Calculated properties

| compound | case | method | remark | result |
|---|---|---|---|---|
| a-InGaZnO (In:Ga:Zn = 2:1:1) | O atom (bonded to 3 In and 1 Zn at 1.96 to 2.23 Å), defect-free, quenched sample 8 | HSE06 on r2SCAN geometries | such values missed their lab check; a learned potential made the glass | ¹⁷O C_Q -2.46 MHz |
| a-InGaZnO (In:Ga:Zn = 2:3:1) | O atom (bonded to 1 In, 2 Ga and 1 Zn at 1.89 to 2.33 Å), defect-free, quenched sample 4 | HSE06 on r2SCAN geometries | such values missed their lab check; a learned potential made the glass | ¹⁷O C_Q -2.94 MHz |
| amorphous Ga-Zn oxide (Ga:Zn = 5:1) | O atom (bonded to 3 Ga; 3.26 Å from the defect) at interstitial H (charge -1; as a hydroxyl; nearest metals Ga at 2.4 Å, Ga at 2.6 Å, Zn at 2.6 Å, Ga at 2.7 Å and Zn at 2.9 Å) | r2SCAN | such values missed their lab check; a learned potential made the glass; metals trap two of the electrons; includes a lasting rearrangement of the glass | ¹⁷O C_Q 5.32 MHz; quadrupolar asymmetry parameter ηQ 0.52 |
| a-InGaZnO (In:Ga:Zn = 1:2:1) | O atom (bonded to 1 In, 2 Ga and 1 Zn; 3.22 Å from the defect) at an O vacancy holding one H (charge +1; as H on metal; the missing O was bonded to 1 In and 2 Ga; nearest metals Ga at 1.7 Å, In at 2.7 Å, Ga at 2.9 Å, Ga at 3.0 Å and Zn at 3.1 Å) | r2SCAN | such values missed their lab check; a learned potential made the glass | ¹⁷O C_Q 1.72 MHz; quadrupolar asymmetry parameter ηQ 0.87 |
| amorphous In-Zn oxide (In:Zn = 5:1) | O atom (bonded to 4 In; 2.85 Å from the defect) at an O vacancy with one H 3.4 Å away (charge -1; as H on metal; the missing O was bonded to 3 In and 1 Zn; the metals nearest to the vacant site are In at 1.7 Å, In at 2.0 Å, In at 2.4 Å, In at 2.5 Å and Zn at 3.7 Å) | r2SCAN | such values missed their lab check; a learned potential made the glass; the structure isn't a minimum in HSE06; it may ionize in a larger cell; metals trap two of the electrons, and in HSE06 such forms are almost never as stable as charge +1 | ¹⁷O C_Q -4.14 MHz; quadrupolar asymmetry parameter ηQ 0.70 |
| non-crystalline Ga2O3 | O atom (bonded to 3 Ga; 3.56 Å from the defect) at interstitial H (charge -1; as H on metal; nearest metals Ga at 1.6 Å, Ga at 2.5 Å, Ga at 3.0 Å, Ga at 3.2 Å and Ga at 3.3 Å) | HSE06 on r2SCAN geometries | such values missed their lab check; a learned potential made the glass; usually not the lowest form at this charge; includes a lasting rearrangement of the glass | ¹⁷O C_Q 5.61 MHz |
| low-density non-crystalline InGaZnO4 (mass density 4.75 g/cm³) | O atom (bonded to 2 Ga and 1 Zn; 3.59 Å from the defect) at interstitial H (charge -1; as a hydroxyl; nearest metals Zn at 2.6 Å, Zn at 2.7 Å, In at 3.0 Å, Ga at 3.5 Å and In at 3.8 Å) | LAK on r2SCAN geometries | such values missed their lab check; a learned potential made the glass; the structure isn't a minimum in HSE06; metals trap two of the electrons, and in HSE06 such forms are almost never as stable as charge +1; includes a lasting rearrangement of the glass | ¹⁷O C_Q 5.18 MHz |
| amorphous oxide of In and Ga in the atomic ratio 1:1 | O atom (bonded to 3 In and 1 Ga; 2.54 Å from the defect) at interstitial H (charge +1; as a hydroxyl; nearest metals Ga at 2.4 Å, Ga at 2.5 Å, In at 2.6 Å, In at 2.6 Å and In at 2.7 Å) | HSE06 on r2SCAN geometries | such values missed their lab check; a learned potential made the glass; the sign means little, as η is near 1 | ¹⁷O C_Q -2.50 MHz |